Computed values

Nb4Pt (space group C2/m, monoclinic) by r2SCAN meta-GGA -> density of states within about 0.2 eV of the Fermi level 0.780 states/eV per atom
Ag2SnSiTe4 (space group Fmm2, orthorhombic) by HSE06 hybrid DFT -> calculated widest gap near the Fermi level 0.688 eV, calculated gap between filled and empty levels 0.688 eV
MgPtGa3 (100) surface (space group I4mm, tetragonal), 3.8 Å film by DFT (PBEsol) (remark: doubtful) -> work function 3.67 eV
Cs3Bi3S3Te2Se (space group Cm, monoclinic) by r2SCAN meta-GGA -> volume 34.8 Å³ per atom